Computed values

| crystal | symmetry | system | theory | remark | result |
|---|---|---|---|---|---|
| In2Bi | P6_3/mmc | r2SCAN-relaxed structure | r2SCAN + Boltzmann transport with a constant relaxation time | this method missed its lab check on Hall coefficients for a constant mean free path; without dispersion, so weakly bound layers or chains may lie too far apart; a component's sign depends on the scattering that is assumed | ordinary low-field Hall coefficient R_H for B ∥ a at 295 K (negative for electrons) -3.38 ×10⁻¹⁰ m³/C; low-field ordinary R_H (295 K, H ∥ c) 0.767 ×10⁻¹⁰ m³/C; directional mean of the ordinary Hall coefficient for ω_cτ ≪ 1 at 295 K (R_H < 0 for electrons) -2.00 ×10⁻¹⁰ m³/C |
| LiPt7 | Fm-3m | r2SCAN-relaxed structure | r2SCAN + Boltzmann transport with a constant mean free path | this method missed its lab check; the mean Hall coefficient's sign depends on the scattering that is assumed; the bands' parts of the mean Hall coefficient nearly cancel, so unequal scattering could change even its sign | ordinary Hall coefficient for ω_cτ ≪ 1 at 295 K (R_H < 0 for electrons) 0.215 ×10⁻¹⁰ m³/C |
| Ca2InN | Cmcm | r2SCAN structure, axes a < c < b | PBEsol + Boltzmann transport with a constant relaxation time | the same calculation in r2SCAN missed its lab check on Hall coefficients for a constant mean free path; so anisotropic that a polycrystal's value can lie far from the mean; numerically unsure, as it hardly conducts in one direction | ordinary low-field Hall coefficient R_H for B ∥ a at 295 K (negative for electrons) 4.26 ×10⁻¹⁰ m³/C; normal Hall coefficient at 295 K (low field along b, negative for n-type conduction) 4.62 ×10⁻¹⁰ m³/C; low-field ordinary R_H (295 K, H ∥ c) 0.157 ×10⁻¹⁰ m³/C; directional mean of the ordinary Hall coefficient for ω_cτ ≪ 1 at 295 K (R_H < 0 for electrons) 3.02 ×10⁻¹⁰ m³/C |
| L12 ScGa3 | Pm-3m | r2SCAN structure | HSE06 + Boltzmann transport with a constant mean free path | the same calculation in r2SCAN missed its lab check | ordinary Hall coefficient for ω_cτ ≪ 1 at 295 K (R_H < 0 for electrons) -1.92 ×10⁻¹⁰ m³/C |
| IrIn3 | Pnma | r²SCAN geometry, c < a < b setting | PBEsol + Boltzmann transport with a constant relaxation time | the same calculation in r2SCAN missed its lab check on Hall coefficients for a constant mean free path | ordinary low-field Hall coefficient R_H for B ∥ a at 295 K (negative for electrons) 2.48 ×10⁻¹⁰ m³/C; normal Hall coefficient at 295 K (low field along b, negative for n-type conduction) 2.73 ×10⁻¹⁰ m³/C; low-field ordinary R_H (295 K, H ∥ c) 4.84 ×10⁻¹⁰ m³/C; directional mean of the ordinary Hall coefficient for ω_cτ ≪ 1 at 295 K (R_H < 0 for electrons) 3.35 ×10⁻¹⁰ m³/C |
| NiSbSe | P2_13 | r2SCAN-relaxed structure | r2SCAN + Boltzmann transport with a constant mean free path | this method missed its lab check; the mean Hall coefficient's sign depends on the scattering that is assumed; the bands' parts of the mean Hall coefficient nearly cancel, so unequal scattering could change even its sign | ordinary Hall coefficient for ω_cτ ≪ 1 at 295 K (R_H < 0 for electrons) 3.33 ×10⁻¹⁰ m³/C |
| Ca2In | Pnma | relaxed using the r2SCAN functional, b the shortest axis and c the longest | r2SCAN + Boltzmann transport with a constant relaxation time | this method missed its lab check on Hall coefficients for a constant mean free path | ordinary low-field Hall coefficient R_H for B ∥ a at 295 K (negative for electrons) -12.6 ×10⁻¹⁰ m³/C; normal Hall coefficient at 295 K (low field along b, negative for n-type conduction) -7.52 ×10⁻¹⁰ m³/C; low-field ordinary R_H (295 K, H ∥ c) -11.6 ×10⁻¹⁰ m³/C; directional mean of the ordinary Hall coefficient for ω_cτ ≪ 1 at 295 K (R_H < 0 for electrons) -10.6 ×10⁻¹⁰ m³/C |
| MoPt2Si3 | Pmc2_1 | crystal structure from r2SCAN, cell edges a, c, b in order of increasing length | HSE06 + Boltzmann transport with a constant relaxation time | the same calculation in r2SCAN missed its lab check on Hall coefficients for a constant mean free path; so anisotropic that a polycrystal's value can lie far from the mean | ordinary low-field Hall coefficient R_H for B ∥ a at 295 K (negative for electrons) -7.15 ×10⁻¹⁰ m³/C; normal Hall coefficient at 295 K (low field along b, negative for n-type conduction) 1.45 ×10⁻¹⁰ m³/C; low-field ordinary R_H (295 K, H ∥ c) 2.20 ×10⁻¹⁰ m³/C; directional mean of the ordinary Hall coefficient for ω_cτ ≪ 1 at 295 K (R_H < 0 for electrons) -1.17 ×10⁻¹⁰ m³/C |
| 1T-Nb2CS2 | - | r2SCAN-relaxed structure | HSE06 + Boltzmann transport with a constant relaxation time | the same calculation in r2SCAN missed its lab check on Hall coefficients for a constant mean free path; without dispersion, so weakly bound layers or chains may lie too far apart; so anisotropic that a polycrystal's value can lie far from the mean; numerically unsure, as it hardly conducts in one direction | ordinary low-field Hall coefficient R_H for B ∥ a at 295 K (negative for electrons) -0.456 ×10⁻¹⁰ m³/C; low-field ordinary R_H (295 K, H ∥ c) -2.33 ×10⁻¹⁰ m³/C; directional mean of the ordinary Hall coefficient for ω_cτ ≪ 1 at 295 K (R_H < 0 for electrons) -1.08 ×10⁻¹⁰ m³/C |
| Zr3As2 | Pnma | r2SCAN-relaxed structure, b < c < a | PBEsol + Boltzmann transport with a constant relaxation time | the same calculation in r2SCAN missed its lab check on Hall coefficients for a constant mean free path; a component's sign depends on the scattering that is assumed | ordinary low-field Hall coefficient R_H for B ∥ a at 295 K (negative for electrons) -5.66 ×10⁻¹⁰ m³/C; normal Hall coefficient at 295 K (low field along b, negative for n-type conduction) -28.9 ×10⁻¹⁰ m³/C; low-field ordinary R_H (295 K, H ∥ c) 6.90 ×10⁻¹⁰ m³/C; directional mean of the ordinary Hall coefficient for ω_cτ ≪ 1 at 295 K (R_H < 0 for electrons) -9.21 ×10⁻¹⁰ m³/C |
| Zr5RuSb3 | P6_3/mcm | r2SCAN-relaxed structure | LAK + Boltzmann transport with a constant relaxation time | the same calculation in r2SCAN missed its lab check on Hall coefficients for a constant mean free path; the mean Hall coefficient's sign depends on the scattering that is assumed | ordinary low-field Hall coefficient R_H for B ∥ a at 295 K (negative for electrons) 6.18 ×10⁻¹⁰ m³/C; low-field ordinary R_H (295 K, H ∥ c) -12.2 ×10⁻¹⁰ m³/C; directional mean of the ordinary Hall coefficient for ω_cτ ≪ 1 at 295 K (R_H < 0 for electrons) 0.046 ×10⁻¹⁰ m³/C |
| hexagonal zirconium monophosphide | - | r2SCAN-relaxed structure | r2SCAN + Boltzmann transport with a constant mean free path | this method missed its lab check | ordinary low-field Hall coefficient R_H for B ∥ a at 295 K (negative for electrons) -11.6 ×10⁻¹⁰ m³/C; low-field ordinary R_H (295 K, H ∥ c) -4.19 ×10⁻¹⁰ m³/C; directional mean of the ordinary Hall coefficient for ω_cτ ≪ 1 at 295 K (R_H < 0 for electrons) -9.16 ×10⁻¹⁰ m³/C |